Calculated properties

SnGeSb4Te8 (P2/m), sheet, 2 layers
functional: r²SCAN
CBM depth below vacuum: 4.16 eV